Computed values

## an isolated pair of neutral Br and I atoms, lowest electronic state found, positive if the I end is positive
scalar-relativistic r2SCAN results
dipole moment (2.2 Å apart): 0.19 D
dipole moment (2.4 Å apart): 0.50 D

## gaseous Rh(acac)2, name: bis(acetylacetonato)rhodium
ωB97M-V without VV10//ωB97X-D3(BJ) results
dipole moment: 0.00 D

## gaseous Te(NHMe)2
PBE0-D3(BJ) results
dipole moment: 1.93 D
HOMO energy: -5.99 eV
theoretical HOMO-LUMO gap: 5.51 eV
zero-point energy: 284.1 kJ/mol
standard entropy at 298 K: 369 J/(mol K)
harmonic wavenumber of the strongest infrared band: 474 cm-1

## gaseous Zn(NEt2)2, name: bis(diethylamido)zinc
ωB97M-V without VV10//ωB97X-D3(BJ) results
dipole moment: 0.00 D

## gaseous RhH(SiHCl2)(C2H4)(acac), acac: acetylacetonate
ωB97X-D3(BJ) results
dipole moment: 4.39 D

## gaseous NbF5
PBE0-D3(BJ) results
dipole moment: 0.01 D
HOMO energy: -12.27 eV
theoretical HOMO-LUMO gap: 8.92 eV
zero-point energy: 29.9 kJ/mol
standard entropy at 298 K: 344 J/(mol K)
harmonic wavenumber of the strongest infrared band: 741 cm-1

## gaseous Ni(PMe3)3
PBE0-D3(BJ) results
dipole moment: 0.27 D
HOMO energy: -4.37 eV
theoretical HOMO-LUMO gap: 3.91 eV
zero-point energy: 897.8 kJ/mol
standard entropy at 298 K: 680 J/(mol K)
harmonic wavenumber of the strongest infrared band: 945 cm-1

## isolated B⁰–Ne⁰ atom pair, lowest electronic state found, positive if the Ne end is positive
scalar-relativistic r2SCAN results
dipole moment (2 Å apart): 1.11 D
dipole moment (2.2 Å apart): 0.70 D
dipole moment (2.4 Å apart): 0.42 D
dipole moment (2.6 Å apart): 0.25 D

## gaseous MoH(O)2F
ωB97X-D3(BJ) results
dipole moment: 1.45 D

## gaseous Pd(C8H8NO)2 (C8H8NO has SMILES CC([O-])=Cc1ccccn1), from the crystal with space group P21/c, 2 formula units per primitive cell
rev-vdW-DF2 results
dipole moment: 0.11 D
lowest harmonic wavenumber: 23 cm-1
mean Pd-O bond length: 1.994 Å
mean Pd-N bond length: 2.053 Å

## gaseous CH3B(CH3)SiH3
ωB97X-D3(BJ) results
dipole moment: 1.39 D

## isolated Cu⁰–Ta⁰ atom pair, lowest electronic state found, positive if the Ta end is positive
scalar-relativistic r2SCAN results
dipole moment (0.35 Å apart): -2.49 D
dipole moment (0.4 Å apart): 1.62 D
dipole moment (0.45 Å apart): 1.23 D
dipole moment (0.5 Å apart): 1.11 D
dipole moment (0.6 Å apart): 4.29 D
dipole moment (0.7 Å apart): 3.73 D

## isolated Fe⁰–Ni⁰ atom pair, lowest electronic state found, positive if the Ni end is positive
scalar-relativistic r2SCAN results
dipole moment (0.25 Å apart): -0.42 D
dipole moment (0.3 Å apart): -2.17 D
dipole moment (0.35 Å apart): -1.67 D
dipole moment (0.4 Å apart): -2.27 D
dipole moment (0.45 Å apart): -1.19 D
dipole moment (0.5 Å apart): -0.77 D

## gaseous [BH2(SMe)]2
PBE0-D3(BJ) results
dipole moment: 1.01 D
HOMO energy: -7.38 eV
theoretical HOMO-LUMO gap: 7.14 eV
zero-point energy: 325.4 kJ/mol
standard entropy at 298 K: 378 J/(mol K)
harmonic wavenumber of the strongest infrared band: 2529 cm-1

## gaseous Cr(CO)5(PH3)
PBE0-D3(BJ) results
dipole moment: 3.67 D
HOMO energy: -6.87 eV
theoretical HOMO-LUMO gap: 5.49 eV
zero-point energy: 187.4 kJ/mol
standard entropy at 298 K: 483 J/(mol K)
harmonic wavenumber of the strongest infrared band: 2070 cm-1

## gaseous BCl2(OMe), name: dichloro(methoxy)borane
ωB97M-V without VV10//ωB97X-D3(BJ) results
dipole moment: 2.37 D

## gaseous GaH2(hmds), hmds: bis(trimethylsilyl)amido
PBE0-D3(BJ) results
dipole moment: 0.25 D
HOMO energy: -7.06 eV
theoretical HOMO-LUMO gap: 5.97 eV
zero-point energy: 637.8 kJ/mol
standard entropy at 298 K: 571 J/(mol K)
harmonic wavenumber of the strongest infrared band: 957 cm-1

## gaseous Hf(C8H8F3)2Cl2 (C8H8F3 has SMILES FC(F)(F)CC[c-]1cccc1), from the crystal with space group C2/c, 2 formula units per primitive cell, hypothetical packing copied from the Zr analogue
rev-vdW-DF2 results
dipole moment: 5.13 D
mean Hf-Cl bond length: 2.403 Å
mean Hf-C bond length: 2.507 Å

## isolated Sb⁰–Te⁰ atom pair, lowest electronic state found, positive if the Te end is positive
scalar-relativistic r2SCAN results
dipole moment (1.4 Å apart): 0.81 D
dipole moment (1.5 Å apart): 0.78 D
dipole moment (1.6 Å apart): 0.73 D
dipole moment (1.8 Å apart): 0.52 D
dipole moment (2 Å apart): 0.18 D
dipole moment (2.2 Å apart): -0.27 D

## gaseous P(NiPr2)3
PBE0-D3(BJ) results
dipole moment: 1.38 D
HOMO energy: -5.02 eV
theoretical HOMO-LUMO gap: 4.80 eV
zero-point energy: 1547.2 kJ/mol
standard entropy at 298 K: 741 J/(mol K)
harmonic wavenumber of the strongest infrared band: 3050 cm-1

## gaseous ZnC8H24N4Si, the monomer of Zn2(C6H19N4Si)2(Et)2 (C6H19N4Si has SMILES CN(C)[Si]([NH-])(N(C)C)N(C)C), from the crystal with space group P21/c, 2 formula units per primitive cell
rev-vdW-DF2 results
dipole moment: 0.45 D

## gaseous Al(C10H18N3)H2 (C10H18N3 has SMILES CN(C)Cc1ccc(CN(C)C)[n-]1), from the crystal with space group P21/c, 4 formula units per primitive cell
rev-vdW-DF2 results
dipole moment: 0.96 D
mean Al-N bond length: 2.135 Å

## gaseous AlCl2F
PBE0-D3(BJ) results
dipole moment: 0.49 D
HOMO energy: -9.66 eV
theoretical HOMO-LUMO gap: 8.12 eV
zero-point energy: 15.2 kJ/mol
standard entropy at 298 K: 311 J/(mol K)

## gaseous [CuH]2, name: copper monohydride dimer
ωB97M-V without VV10//ωB97X-D3(BJ) results
dipole moment: 6.06 D